Calculations on the neutral Cu interstitial (Cu<sub>i</sub>) in monoclinic AlGa<sub>2</sub>As<sub>3</sub> [Cm] (biaxially strained by -1.6% in the (10-10) plane ({211} in cubic notation), cell of 24 atoms, elemental reference states) with DFT (PBE) (remark: doubtful) yield a formation energy of 1.87 eV.
Calculations on a neutral Al-site vacancy (V<sub>Al</sub>) in cubic CsAlO<sub>2</sub> (caesium aluminate) [Fd-3m] (32-atom simulation cell, with respect to the elemental phases) with MACE-MPA-0 (machine-learned potential) yield a formation energy of 12.16 eV.
Calculations on a neutral O-site vacancy (V<sub>O</sub>) (6-fold site) in monoclinic Zn<sub>2</sub>Na<sub>2</sub>O<sub>3</sub> [P2<sub>1</sub>/c] (28-atom simulation cell, with respect to the elemental phases) with DFT (r2SCAN) yield a formation energy of 4.34 eV.
With SCAN, we obtain for a neutral Sn-site vacancy (V<sub>Sn</sub>) (site 3 of 3) in orthorhombic Sn<sub>3</sub>HfO<sub>8</sub> [Pmmm] (24-atom simulation cell, with respect to the elemental phases) (remark: doubtful: it includes the strain energy of another functional's geometry) a formation energy of 13.09 eV.
Calculations on a neutral Pt-site vacancy (V<sub>Pt</sub>) in trigonal Al<sub>3</sub>CuPt [P3m1] (+2% biaxial (0001) strain, 45-atom supercell, elemental reference states) with PET-OMat-S (machine-learned potential) yield a formation energy of 3.39 eV.
With MACE-MPA-0 (machine-learned potential), we obtain for a neutral H interstitial in wurtzite MgO [P63mc] (48-atom cell, O-rich) a formation energy of 1.15 eV.
Calculations on a neutral Ti vacancy in TiZrN2 [P4/mmm] (32-atom cell, from the pure elements) with DFT (PBEsol) yield a formation energy of 3.15 eV.
Calculations on a neutral Mo-site vacancy (V<sub>Mo</sub>) (next to 3 S and 3 Se) in orthorhombic Mo<sub>2</sub>S<sub>3</sub>Se [Pmn2<sub>1</sub>] (24-atom simulation cell, with respect to the elemental phases) with rVV10 (remark: doubtful: it includes the strain energy of another functional's geometry) yield a formation energy of 5.02 eV.
With MACE-MPA-0+D3(BJ) (machine-learned potential), we obtain for a neutral As vacancy in wurtzite BAs [P63mc] (36-atom cell, B-rich) a formation energy of 3.98 eV.
With PET-OMat-S+D3(BJ) (machine-learned potential), we obtain for a neutral Te vacancy in Cd2SeTe [P3m1] (under +1.5% of biaxial strain in the (0001) plane, 36-atom cell, from the pure elements) a formation energy of 2.50 eV.
Calculations on a neutral Ba-site vacancy (V<sub>Ba</sub>) in tetragonal BaSrTi<sub>2</sub>O<sub>6</sub> (BST 50/50) [I4mm] (40-atom simulation cell, with respect to the elemental phases) with TPSS (remark: doubtful: it includes the strain energy of another functional's geometry) yield a formation energy of 9.08 eV.
Calculations on a neutral Ga interstitial in GaF3 [R-3c] (32-atom cell, F-rich) with DFT (PBE) (remark: doubtful: it includes the strain energy of another functional's geometry) yield a formation energy of 14.39 eV.
Calculations on a neutral Ge-site vacancy (V<sub>Ge</sub>) in orthorhombic GeSiO<sub>4</sub> [Cmmm] (+1.6% biaxial strain in the (001) plane ({001} in the parent tetragonal cell), 24-atom supercell, referenced to the pure elements) with DFT (PBE) yield a formation energy of 10.02 eV.
Calculations on a neutral Se-site vacancy (V<sub>Se</sub>) (site 1 of 5) in monoclinic In<sub>8</sub>Se<sub>5</sub>S<sub>3</sub> [Pm] (32-atom simulation cell, with respect to the elemental phases) with PBE+D3(BJ) yield a formation energy of 2.26 eV.
Calculations on a neutral As-site vacancy (V<sub>As</sub>) in rhombohedral AlBAsSb [R3m] (28-atom simulation cell, with respect to the elemental phases) with SevenNet-0 (machine-learned potential) (remark: doubtful: it relaxed to a cell whose proportions differ from the given one's by over 8%) yield a formation energy of -0.43 eV.
With DFT (LDA), we obtain for a neutral Zn-site vacancy (V<sub>Zn</sub>) (site 4 of 4) in trigonal Zn<sub>4</sub>S<sub>3</sub>Se [P3m1] (32-atom simulation cell, with respect to the elemental phases) a formation energy of 3.88 eV.
Calculations on a neutral Zr-site vacancy (V<sub>Zr</sub>) in hexagonal ZrHfN<sub>2</sub> [P-6m2] (36-atom simulation cell, with respect to the elemental phases) with PET-OMat-S (machine-learned potential) yield a formation energy of 3.68 eV.
With vdW-DF-cx, we obtain for a neutral Se vacancy in chalcopyrite CuAlSe2 [I-42d] (32-atom cell, from the pure elements) a formation energy of 3.26 eV.
Calculations on a neutral Ni-on-Mg antisite (Ni<sub>Mg</sub>) in cubic antiperovskite MgCNi<sub>3</sub> (35-atom simulation cell, with respect to the elemental phases) with PET-OMat-S (machine-learned potential) yield a formation energy of 1.75 eV.
With DFT (PBE), we obtain for a neutral native O interstitial (O<sub>i</sub>) in rhombohedral AlInO<sub>3</sub> [R32] (40-atom simulation cell, with respect to the elemental phases) a formation energy of 1.90 eV.
With MACE-MPA-0+D3(BJ) (machine-learned potential), we obtain for a neutral S-on-Se antisite (S<sub>Se</sub>) in rhombohedral MgCdSSe [R3m] (28-atom simulation cell, with respect to the elemental phases) a formation energy of -0.36 eV.
With MACE-MPA-0 (machine-learned potential), we obtain for a neutral O-site vacancy (V<sub>O</sub>) (site 1 of 6) in trigonal Zn<sub>5</sub>MgO<sub>6</sub> [P3m1] (36-atom simulation cell, with respect to the elemental phases) a formation energy of 4.22 eV.
With SevenNet-0 (machine-learned potential), we obtain for a neutral Pt-on-Si antisite (Pt<sub>Si</sub>) in monoclinic Pt<sub>4</sub>GeSi [C2/m] (24-atom simulation cell, with respect to the elemental phases) (remark: doubtful) a formation energy of 2.90 eV.
With DFT (r2SCAN), we obtain for a neutral Mo-site vacancy (V<sub>Mo</sub>) (site 1 of 3) in trigonal Mo<sub>7</sub>TiN<sub>8</sub> [P3m1] (32-atom simulation cell, with respect to the elemental phases) a formation energy of 1.17 eV.
With PBE+D3(BJ), we obtain for a neutral Te-site vacancy (V<sub>Te</sub>) (site 2 of 3) in monoclinic Zn<sub>5</sub>MgS<sub>3</sub>Te<sub>3</sub> [Pm] (24-atom simulation cell, with respect to the elemental phases) (remark: doubtful: it includes the strain energy of another functional's geometry) a formation energy of 3.52 eV.
Calculations on a neutral Ta-site vacancy (V<sub>Ta</sub>) in hexagonal NbTaN<sub>2</sub> [P-6m2] (36-atom simulation cell, with respect to the elemental phases) with DFT (PBEsol) yield a formation energy of 1.75 eV.
With vdW-DF-cx, we obtain for a neutral Te-site vacancy (V<sub>Te</sub>) (3-fold site) in rhombohedral GeSb<sub>2</sub>Se<sub>2</sub>Te<sub>2</sub> [R3m] (28-atom simulation cell, with respect to the elemental phases) (remark: doubtful: it includes the strain energy of another functional's geometry) a formation energy of 1.70 eV.
With DFT (PBEsol), we obtain for a neutral Sb-site vacancy (V<sub>Sb</sub>) in cubic Na<sub>3</sub>SbO<sub>3</sub> [I-43m] (28-atom simulation cell, with respect to the elemental phases) a formation energy of 8.11 eV.
Calculations on a neutral K vacancy in KPb2 [Fd-3m] (24-atom cell, K-rich) with DFT (PBEsol) yield a formation energy of 1.86 eV.
With DFT (PBEsol), we obtain for a neutral Co-on-Ni antisite in CoNiSi4 [R-3m] (24-atom cell, from the pure elements) a formation energy of -0.34 eV.
Calculations on a neutral Si-site vacancy (V<sub>Si</sub>) in willemite-II trisilicon tetranitride [I-43d] (28-atom simulation cell, N-rich chemical potentials) with DFT (PBE) (remark: doubtful: it includes the strain energy of another functional's geometry) yield a formation energy of 7.61 eV.
Calculations on a neutral Mg-site vacancy (v<sub>Mg</sub>) in orthorhombic CrVMgO<sub>4</sub> [Imma] (28-atom simulation cell, with respect to the elemental phases) with DFT (PBEsol) yield a formation energy of 3.54 eV.